{"formula": "rhombohedral Li2MgMnF6", "sg": "R3, rhombohedral", "case": "neutral antisite manganese on the magnesium sublattice (Mn_Mg), 40-atom host supercell", "xc": "r2SCAN+rVV10", "net spin moment of the cell [μB]": 25, "largest spin moment on one atom [μB]": 4.383}
{"formula": "stannite-type Cu2CdSiTe4", "case": "substitutional molybdenum impurity at the copper site (Mo_Cu), 1 in every 8 substituted", "xc": "hybrid DFT (HSE06)", "remark": "doubtful", "net spin moment of the cell [μB]": 3}
{"formula": "trigonal ZrSn3S8", "sg": "P-3m1, trigonal", "case": "substitutional bromine impurity at the sulfur site (Br_S) (site 4 of 4), 1 in every 24 substituted", "xc": "DFT (LDA)", "remark": "doubtful", "net spin moment of the cell [μB]": 0.000, "largest spin moment on one atom [μB]": 0.000}
{"formula": "monoclinic K2CaSnO4", "sg": "P2/m, monoclinic", "case": "neutral antisite potassium on the calcium sublattice (K_Ca), 32-atom host supercell", "xc": "r2SCAN+D3(BJ)", "net spin moment of the cell [μB]": 1, "largest spin moment on one atom [μB]": 0.175}
{"formula": "orthorhombic RuAl2", "sg": "Fddd, orthorhombic", "case": "substitutional cobalt impurity at the aluminum site (Co_Al), 1 in every 16 substituted", "xc": "DFT (r2SCAN)", "remark": "doubtful: the moment doesn't fit the electron count, so bands are partly filled on this k-mesh", "net spin moment of the cell [μB]": 3.778, "largest spin moment on one atom [μB]": 2.240}
{"formula": "rhombohedral Ba3V2O8", "sg": "R-3m, rhombohedral", "case": "substitutional germanium impurity at the vanadium site (Ge_V), 1 in every 8 substituted", "xc": "DFT (PBEsol)", "net spin moment of the cell [μB]": 1, "largest spin moment on one atom [μB]": 0.284}
{"formula": "monoclinic AuAgC4N4", "sg": "P2/c, monoclinic", "case": "substitutional mercury impurity at the silver site (Hg_Ag), 1 in every 4 substituted", "xc": "r2SCAN+D4", "net spin moment of the cell [μB]": 1, "largest spin moment on one atom [μB]": 0.319}
{"formula": "Cs2MoF6", "sg": "P-3m1", "case": "Rb substituting for Cs, 1 in 6", "xc": "revPBE0", "net spin moment of the cell [μB]": 6, "largest spin moment on one atom [μB]": 1.277}